{"formula": "gas-phase ligand exchange PtH(MeCp)(CH3)2 + BH3 → PtH2(MeCp)(CH3) + BH2CH3", "xc": "ωB97M-V//ωB97X-D3(BJ)", "remark": "not checked against measurements; a lower saddle may exist", "singlet TS enthalpy relative to isolated reactants (T = 298 K) [kJ/mol]": 68.5}
{"formula": "formation of Ti(SiCl₂CH₃)Cl₃ from Ti(CH₃)Cl₃ and SiCl₂ via gas-phase insertion", "xc": "PW6B95-D3(BJ)//ωB97X-D3(BJ)", "remark": "the same calculation in ωB97M-V missed its lab check on activation energies", "singlet TS enthalpy relative to isolated reactants (T = 298 K) [kJ/mol]": -4.1}
{"formula": "the gas-phase ligand exchange Ti(CH3)Cl3 + SiH(CH3)3 → TiHCl3 + Si(CH3)4", "xc": "ωB97M-V//ωB97X-D3(BJ)", "remark": "not checked against measurements", "singlet TS enthalpy relative to isolated reactants (T = 298 K) [kJ/mol]": 120.3}
{"formula": "protonolysis reaction InHF₂(g) + H₂(g) → InH₂F(g) + HF(g)", "xc": "PBE0-D3(BJ)//ωB97X-D3(BJ)", "remark": "the same calculation in ωB97M-V missed its lab check on activation energies", "singlet TS enthalpy relative to isolated reactants (T = 298 K) [kJ/mol]": 67.3}